Simulation summary

At the HSE06 on r²SCAN geometries level, an O atom (bonded to 3 In; 3.77 Å from the defect) at interstitial H (charge +1; as a hydroxyl; nearest metals In at 2.4 Å, Zn at 2.5 Å, Zn at 2.6 Å, In at 2.6 Å and Ga at 2.7 Å) in amorphous InGaZnO<sub>4</sub> (remark: such values missed their lab check; a learned potential made the glass; the sign means little, as η is near 1) shows a ¹⁷O quadrupole coupling constant (C_Q) of 4.84 MHz.